First-principles data

Be2MgTe3 (space group Cc, #9), B on the Be site (site 1 of 2), 1 in 12 | r2SCAN meta-GGA | substitution energy: 3.58 eV
RuAl2 (space group I4/mmm), Cd substituting for Ru, 1 in 16 | r2SCAN+rVV10 | substitution energy: 3.48 eV
AuIn2 (space group Fm-3m), Bi substituting for In, 1 in 16 | r2SCAN meta-GGA (remark: doubtful) | substitution energy: 0.68 eV
B11 AgTi, In on the Ti site, 1 in 16 | DFT (PBEsol) | substitution energy: 0.19 eV
MgTl2SnS4 (space group I-42m), Ti substituting for Sn, 1 in 4 | PET-OMat-S (machine-learned potential) | substitution energy: -2.34 eV
SnGe4 (space group C2/m, #12), Al on the Sn site, 1 in 6 | DFT-LDA (remark: doubtful: it includes the strain energy of another functional's geometry) | substitution energy: -0.31 eV
silver carbonate (space group P-6, #174), B on the C site (site 1 of 3), 1 in 6 | r2SCAN+D3(BJ)-ATM (remark: doubtful: it includes the strain energy of another functional's geometry) | substitution energy: -2.06 eV
Ir3NbY2 (space group P6_3/mmc, #194), Sc on the Nb site, 1 in 6 | MACE-MPA-0 (machine-learned potential) | substitution energy: -0.21 eV